DFT results

tetragonal TiNbSb in P4/nmm, #129, (001) slab, 17.6 Å thick; vdW-DF3-opt2 (remark: doubtful: it includes the strain energy of another functional's geometry); surface energy: 2.92 J/m²
tetragonal Ta2Nb2Ru in I4/mmm, #139, (110) slab, 6.8 Å thick; vdW-DF3-opt1 (remark: doubtful: it includes the strain energy of another functional's geometry); surface energy: 2.75 J/m²
monoclinic Rh4Co in C2/m, #12; r2SCAN (remark: doubtful); shear modulus (Hill average): 115.6 GPa; Young's modulus (Hill average): 301.7 GPa; Poisson's ratio (Hill average): 0.304; longitudinal speed of sound in a polycrystal: 5.912 km/s; transverse speed of sound in a polycrystal: 3.135 km/s; elastic Debye temperature: 440.5 K
rhombohedral ordered Hg0.25Zn0.75S0.75Se0.25 in R3m, #160, (11-20) slab, 5.9 Å thick; HSE06; surface energy: 0.36 J/m²
NaH4O2I in P-1, Te substituting for I, 1 in 6; PBEsol; substitution energy: 2.58 eV
orthorhombic Co5Ga3 in Cmmm, #65; BEEF-vdW; density of states within about 0.4 eV of the Fermi level: 0.945 states/eV per atom; spin polarisation near the Fermi level: -42.34 %; largest spin moment on one atom: 1.786 μB
tetragonal YGe2TaO8 in I-4m2, #119; TM; median energy of the optical transitions: 8.356 eV
rhombohedral SnHgS2 in R-3m, #166, (11-20) slab, 5.4 Å thick; PBEsol; surface energy: 0.47 J/m²
Ge4SeSTe2, sheet; PBEsol; energy of mixing from Ge2SeTe and Ge2STe as such sheets: -1.015 meV/atom
CaTiSb2 in R3m, (11-20) surface, 6.0 Å film; HSE06; calculated band gap: 0.54 eV
tetragonal LaMnRuC2 in I-4m2, #119, neutral missing Mn atom (v_Mn), cell size N_atoms = 25; r2SCAN (remark: doubtful: the average over energy may be far from the value at the Fermi level itself, and can even change the other way); density of states within about 0.4 eV of the Fermi level: 0.491 states/eV per atom
B2 VRu, (110) slab, 4.2 Å thick; SOGGA; work function: 4.67 eV
triclinic ordered TiMo4Ge1.5Si1.5 in P1, #1, neutral missing Si atom (v_Si) (site 2 of 2), cell size N_atoms = 32; HSE06; density of states within about 0.4 eV of the Fermi level: 0.397 states/eV per atom
monoclinic Na2ZnPH in P21/m, #11, (100) slab, 17.9 Å thick; LDA; ionization energy: 2.17 eV
trigonal ordered Ta2.5Nb1.5CN in P3m1, #156, neutral missing Nb atom (v_Nb) (site 2 of 3), 48-atom cell, chemical potentials of the pure elements; PET-OMat-S (machine-learned potential); formation energy: 2.25 eV
monoclinic Sr4SbBr5 in C2/m, #12, (100) slab, 9.2 Å thick; sX-LDA; calculated band gap: 1.88 eV
tetragonal IrPt8 in I4/mmm, #139; r²SCAN+SOC; density of states within about 0.2 eV of the Fermi level: 1.582 states/eV per atom
rock-salt MgSe, Pt replacing Mg (Pt_Mg), on 1 of 16 sublattice sites; HSEsol; calculated widest gap near the Fermi level: 1.614 eV; calculated gap between filled and empty levels: 1.614 eV; vs observed: undoped MgSe (zinc blende, F-43m): band gap 4.05 eV (300 K)
cubic RbNiF3, Li replacing Ni (Li_Ni), on 1 of 6 sublattice sites; PBEsol (remark: doubtful: the moment doesn't fit the electron count, so bands are partly filled on this k-mesh); net spin moment of the cell: 1.342 μB; largest spin moment on one atom: 1.594 μB
RuRh2Co2Al5 in Cm; PBEsol; lowest optical phonon at the zone centre (negative if imaginary): 163.5 cm⁻¹
monoclinic Sc2Te3 in C2/m, #12, (010) slab, 6.1 Å thick; r²SCAN+SOC; calculated band gap: 0.81 eV
orthorhombic FeAl6 in Cmcm, #63, Ta replacing Al (Ta_Al) (site 2 of 3), on 1 of 24 sublattice sites; r2SCAN (remark: doubtful: the result may have an error that comes from the set-up or the analysis); mean distance from the doped site to its 11 nearest neighbours: 2.775 Å
MAX-phase Mo2GaC, Sb replacing Mo (Sb_Mo), on 1 of 16 sublattice sites; PBEsol; substitution energy: 3.95 eV
AgAuSn in F-43m, neutral Sn interstitial, 24-atom cell, from the pure elements; PET-OMAD-S (machine-learned potential); formation energy: 0.94 eV